{"formula": "TmCuW2O8", "sg": "P2/c", "case": "interstitial Ga", "xc": "the study of a defect in HSE06 (with r2SCAN's lattice and size correction)", "remark": "4f levels left out", "defect's deepest level by HSE06, from the nearer band edge [eV]": 1.10}
{"formula": "trigonal Al16O64PbSi16Sr7", "sg": "P-3", "xc": "r2SCAN meta-GGA", "density [g/cm³]": 3.18, "energy above competing phases [meV/atom]": 7, "cohesive energy [eV/atom]": 6.38}
{"formula": "orthorhombic AsLa4Te3", "sg": "Cmmm", "xc": "r2SCAN+rVV10", "bulk modulus [GPa]": 62}
{"formula": "tetragonal Pd8Pu (301) surface", "sg": "I4/mmm", "xc": "r2SCAN meta-GGA", "remark": "on (301), S next to Pd and Pu, H to Pd", "energy of H2S's fragments side by side in r2SCAN [eV]": -1.65}